{"formula": "oxygen vacancy (V_O) close to the interface of indium-terminated InP(001) with HfO2", "case": "1.2 Å into the amorphous HfO2 from interface 1, the upper cation-terminated (001) face of InP against HfO2, at a site bonded to 2 Hf + 1 In", "xc": "HSE06", "remark": "one site in one model; this method missed its lab check", "isotropic 115In hyperfine parameter at the most spin-polarized atom in charge state +1 [MHz]": 3914.0}
{"formula": "near-interface V_In in a pseudomorphic In0.5Ga0.5As/InP(001) heterostructure", "case": "6.7 Å into the InP from interface 1, at a site bonded to 4 P", "xc": "HSE06", "remark": "one site in one model; the defect moves or rebonds away from this site; this method missed its lab check", "isotropic 115In hyperfine parameter at the most spin-polarized atom in charge state 0 [MHz]": 2754.9}